Simulation summary

[PBE0] Mg3Zn2O5 (space group R-3m), N substituting for O (site 3 of 3), 1 in 20: theoretical widest gap near the Fermi level = 3.072 eV, theoretical gap between filled and empty levels = 0.000 eV, net spin moment of the cell = 1 μB, largest spin moment on one atom = 0.547 μB
[DFT (PBE)] Ru, (10-10) film, about 9 Å thick: work function = 4.7 eV
[PET-OMat-S (machine-learned potential)] Ge1 Mg1 Mn6 Sn5 (space group P6mm): bulk modulus = 83 GPa
[DFT (PBE)] CaNiZnP2 (space group I-4m2), Pt substituting for Ni, 1 in 5 (remark: doubtful: it includes the strain energy of another functional's geometry): substitution energy = -0.2 eV
[DFT (r2SCAN)] Al1 Ga1 O3 (space group R-3), Hg(Ga) defect, 1 in 8: net spin moment of the cell = 1 μB, largest spin moment on one atom = 0.188 μB
[DFT (PBE)] niobium indium carbide MAX phase, In(i)⁰ defect, 32-atom cell: density of states within about 0.4 eV of the Fermi level = 0.453 states/eV per atom
[DFT (PBEsol)] monoclinic InGaO3, (1 0 0) slab, 6.4 Å film: theoretical band gap = 2.0 eV [experiment: bulk InGaO3 (β-Ga2O3 type, C2/m): band gap 3.3 eV (approximate)]
[PBEsol+D3] B1 magnesium selenide, (1 1 0) slab, 5.8 Å film: surface energy = 1.2 J/m2